Q: What does HISS+SOC give for monoclinic Cd2MgSTe2(010) surface (Cm, monoclinic) (6.6 Å film)?
A: The calculated band gap E_g is 2.97 eV.

Task: estimate the HSE06+D3(BJ) result for triclinic Nb2Hf2SeS3Te4 (P1, triclinic) (remark: doubtful: the average over energy may be far from the value at the Fermi level itself, and can even change the other way).
Answer: electronic density of states near the Fermi level (within about 0.4 eV) 0.395 states/eV per atom

Q: What does r2SCAN give for tetragonal RuOs3Ta12 (I4/mmm, tetragonal)?
A: The atomic volume is 16.9 Å^3/atom.

Q: What does r2SCAN give for Sb(Ni) in L12 Ni3Ge (16.7% Sb)?
A: The average nearest-neighbor distance at the 12-coordinate dopant site is 2.732 angstrom and the volume change per atom is 18.50 %.

Q: What does PBEsol give for Ti(Nb) (site 2 of 2) in monoclinic MgGeNb2O8 (Cm, monoclinic) (1 in 8)?
A: The calculated max. energy gap near E_F is 3.216 eV and the calculated highest occupied to lowest unoccupied eigenvalue gap is 0.000 eV.

Q: What does HSE06 give for Sr8BiSb5 (I-4)?
A: The electronic density of states near the Fermi level (within about 0.4 eV) is 0.638 states/eV per atom.

Q: What does r2SCAN give for Cd substituting for Ge in Heusler FeCo2Ge (Fm-3m) (1 in 8)?
A: The lattice constant a is 5.721 angstrom, the average nearest-neighbor distance at the 8-coordinate dopant site is 2.567 angstrom and the volume change per atom is 0.923 %.

Task: estimate the HISS result for orthorhombic Ag6Au2Sb(010) surface (Immm, orthorhombic) (8.7 Å film) (remark: doubtful: it includes the strain energy of another functional's geometry).
Answer: surface energy σ 0.83 J m⁻²

Task: estimate the r2SCAN result for Ga(Ge) in tetragonal Zn2GeO4 (I41/amd, tetragonal) (1 in 4).
Answer: lattice constant a 5.897 angstrom, length of lattice vector c 8.394 angstrom, average nearest-neighbor distance at the 4-coordinate dopant site 1.875 angstrom and volume change per atom 0.441 %

Q: What does HSE12s give for monoclinic W5V4(001) surface (C2/m, monoclinic) (6.5 Å film) (remark: doubtful: it includes the strain energy of another functional's geometry)?
A: The surface energy σ is 3.97 J m⁻².

Task: estimate the LDA result for tetragonal Mn4UP2(100) surface (P42/mnm, tetragonal) (3.5 Å film) (remark: doubtful).
Answer: E_vac − E_F 4.86 eV

Q: What does BLYP give for C14 Zn2Ti (P63/mmc, hexagonal)?
A: The electronic density of states near the Fermi level (within about 0.4 eV) is 0.733 states/eV per atom, the spin polarization near E_F is -14.33 % and the max. atomic spin moment m_s is 1.041 Bohr magnetons.

Task: estimate the optPBE-vdW result for orthorhombic CoAlMoTi3 (Amm2, orthorhombic).
Answer: magnetization M 0.05 μ_B/atom

Q: What does PBEsol give for orthorhombic Cu4Pd8Sc3Y (Immm, orthorhombic)?
A: The atomic volume is 15.3 Å^3/atom.

Q: What does EAM (force field) give for CoPt (P-3m1)?
A: The lowest zone-center optical phonon frequency (negative if imaginary) is 61.99 1/cm.

Task: estimate the HSE06 result for Cl(O) (next to 1 Ni and 2 W) in monoclinic WNiO4 (1 in 16) (remark: not the ground state).
Answer: substitutional energy 3.37 eV

Task: estimate the PBEsol result for Al(Co) in inverse Heusler GaCoMn2 (1 in 8) (remark: doubtful).
Answer: lattice constant a 5.687 angstrom, average nearest-neighbor distance at the 8-coordinate dopant site 2.523 angstrom and volume change per atom 1.270 %

Q: What does SevenNet-l3i5 (machine-learned potential) give for monoclinic Al2Pd6Pt5Ni3 (C2, monoclinic)?
A: The atomic volume is 14.5 Å^3/atom.

Q: What does PET-OMat-S (machine-learned potential) give for hexagonal IrV2C(11-20) surface (P63/mmc, hexagonal) (7.1 Å film)?
A: The surface energy σ is 2.98 J m⁻².

Q: What does r²SCAN+rVV10 give for N(O) (6-fold site) in 6H-perovskite Ru2LaBa3O9 (1 in 18)?
A: The total magnetization of the cell is 7 Bohr magnetons and the max. atomic spin moment m_s is 1.528 Bohr magnetons.

Q: What does HISS give for hexagonal SnAlMn4C2(11-20) surface (P-6m2, hexagonal) (7.3 Å film) (remark: not the ground state)?
A: The calculated band gap E_g is 0.00 eV.

Task: estimate the HSE06 result for Ga(i) (q = 0) in monoclinic AlGa3PAs3 (Pc, monoclinic) (32-atom cell).
Answer: calculated max. energy gap near E_F 0.457 eV and calculated highest occupied to lowest unoccupied eigenvalue gap 0.000 eV

Q: What does LDA give for K2O6IBr (R3m)?
A: The atomic volume is 15.8 Å^3/atom.

Task: estimate the PBEsol result for cubic RuV2Ti(110) surface (F-43m, cubic) (4.2 Å film).
Answer: surface energy σ 2.61 J m⁻²

Task: estimate the SevenNet-l3i5 (machine-learned potential) result for Fe(Pt) in tetragonal PtIr3 (P4/mmm, tetragonal) (1 in 8).
Answer: substitutional energy -0.12 eV

Task: estimate the HISS result for trigonal Pt2YSrP2(11-20) surface (P-3m1, trigonal) (8.2 Å film) (remark: doubtful: it includes the strain energy of another functional's geometry).
Answer: surface energy σ 1.34 J m⁻²

Q: What does r²SCAN+D3(BJ) give for a sheet of Sb2AsSe2 (C2/m) (2 layers)?
A: The calculated direct gap E_g,dir is 0.779 eV.

Q: What does PBEsol+DMFT give for Al(Mn) in orthorhombic MnBa2S3 (Pnma, orthorhombic) (25% Al) (remark: not the ground state)?
A: The largest local d moment surviving at long times in the paramagnet is 4.736 Bohr magnetons and the largest instantaneous d-shell magnetic moment is 4.765 Bohr magnetons.

Q: What does PBEsol give for tetragonal NiIr2O6(001) surface (P42/mnm, tetragonal) (13.9 Å film)?
A: The electronic density of states near the Fermi level (within about 0.2 eV) is 0.602 states/eV per atom, the spin polarization near E_F is -5.79 % and the max. atomic spin moment m_s is 1.207 Bohr magnetons.

Task: estimate the rev-vdW-DF2 result for the (110) surface of half-Heusler LiZnAs (F-43m) (12.5 Å film).
Answer: ionization potential (IP) 4.15 eV

Q: What does r2SCAN give for Cd substituting for Na in K3NaCu2As2 (Pm) (1 in 4) (remark: doubtful)?
A: The substitutional energy is 1.23 eV.

Q: What does HISS+SOC give for trigonal Hf2CN4(10-11) surface (P-3m1, trigonal) (14.2 Å film)?
A: The CBM depth below vacuum is 2.38 eV.